r2SCAN meta-GGA run on Au1 N1 Y3 (Cmcm, no. 63) finished: electric field gradient Vzz at N = -0.55 ×10²¹ V/m², η of the EFG at N = 0.43, N quadrupolar coupling magnitude = 0.274 MHz, max. NQR freq. (N) = 0.235 MHz
r2SCAN+rVV10 run on 2H-MoS2 finished: ab-plane effective electron mass = 0.66 m₀, effective electron mass in the c direction = 0.72 m₀; vs experiment: MoS2 (P63/mmc): electron mass = 0.85 m_e (approximate, electron-doped surface layer, density of order 1e13 cm-2, ARPES)
r2SCAN meta-GGA run on La2Ir3Pd2B4 (Fmmm) finished: DOS at the Fermi level (SOC included) = 0.38 per eV per atom
r2SCAN+rVV10 run on As2 Ba3 S8 (P-3m1, no. 164) finished: calculated band gap = 1.45 eV
r2SCAN+rVV10 run on Mn(SCN)2·4H2O (P21/c, no. 14) finished: hole effective mass at 18° from [101] = 38 m₀
HSE06 hybrid DFT run on Na2Tl2IrO6 (C2/m) finished: calculated band gap = 0.00 eV
r2SCAN + spin-orbit coupling run on BiScO3 (R3m) finished: r2SCAN-calculated gap including spin-orbit effects = 3.17 eV
r2SCAN meta-GGA run on Al2 Fe3 (Fdd2, no. 43) finished: E_form = -0.15 eV/atom